{"compound": "chalcopyrite CuGaTe₂", "system": "Cl(Te), substituted fraction x = 1/16", "method": "LDA", "remark": "doubtful: it includes the strain energy of another functional's geometry", "substitution energy [eV]": 0.48}
{"compound": "Pd₃NiGe₄", "space_group": "Pm", "system": "Sn(Ge) (next to 2 Ge, 2 Ni and 4 Pd), substituted fraction x = 1/16", "method": "vdW-DF3-opt1", "remark": "doubtful: it includes the strain energy of another functional's geometry", "substitution energy [eV]": 0.11}
{"compound": "YSc₄In₃N₈", "space_group": "P2/m", "system": "Ca(Sc) (site 2 of 2), substituted fraction x = 1/12", "method": "BEEF-vdW", "remark": "doubtful: it includes the strain energy of another functional's geometry", "substitution energy [eV]": 2.67}
{"compound": "AgSe₂NbO₇", "space_group": "Cmcm", "system": "Sb(Se), substituted fraction x = 1/8", "method": "PET-OMat-S+D3(BJ) (machine-learned potential)", "substitution energy [eV]": -0.98}
{"compound": "Pt₂B", "space_group": "P6₃/mmc", "system": "Ru(Pt), substituted fraction x = 1/16", "method": "PET-OMat-S (machine-learned potential)", "substitution energy [eV]": 0.39}
{"compound": "Sb4Te3", "space_group": "R-3m", "system": "Mg substituting for Sb (6-fold site), 1 in 16", "method": "mBEEF", "substitution energy [eV]": -1.65}
{"compound": "TaAs", "space_group": "I4₁md", "system": "W(Ta), substituted fraction x = 1/18", "method": "TM", "remark": "doubtful: it includes the strain energy of another functional's geometry", "substitution energy [eV]": 1.33}
{"compound": "ZrTaS2Te2", "space_group": "P3m1", "system": "Nb substituting for Ta, 1 in 4", "method": "optB88-vdW", "remark": "doubtful: it includes the strain energy of another functional's geometry", "substitution energy [eV]": -0.31}
{"compound": "Nb₂GaC", "space_group": "R-3m", "system": "In(Ga), substituted fraction x = 1/7", "method": "HSE06", "substitution energy [eV]": 0.44}
{"compound": "CaIn₂O₄", "space_group": "Cmcm", "system": "F(O) (next to 2 Ca and 3 In), substituted fraction x = 1/16", "method": "HSE06", "substitution energy [eV]": 0.20}
{"compound": "ZrGeSSe₃", "space_group": "Cmc2₁", "system": "Y(Zr), substituted fraction x = 1/6", "method": "rVV10", "substitution energy [eV]": -0.11}
{"compound": "Mg₂Au₄AgZn", "space_group": "P4/mmm", "system": "In(Mg) (14-fold site), substituted fraction x = 1/8", "method": "SevenNet-0 (machine-learned potential)", "substitution energy [eV]": 0.83}
{"compound": "NaCdSb", "space_group": "P4/nmm", "system": "Hg(Cd), substituted fraction x = 1/8", "method": "r2SCAN", "substitution energy [eV]": 0.53}
{"compound": "ZnGeO3", "space_group": "Pnma", "system": "Cd substituting for Zn, 1 in 8", "method": "r2SCAN+D3(BJ)-ATM+SOC", "remark": "doubtful: the cell isn't fully relaxed", "substitution energy [eV]": 0.89}
{"compound": "delafossite CuAlO₂", "space_group": "R-3m", "system": "Ir(Al), substituted fraction x = 1/7", "method": "optB88-vdW", "remark": "doubtful: it includes the strain energy of another functional's geometry", "substitution energy [eV]": 6.75}
{"compound": "W₂B", "space_group": "I4/mcm", "system": "Sr(W), substituted fraction x = 1/16", "method": "HSE06", "substitution energy [eV]": 6.23}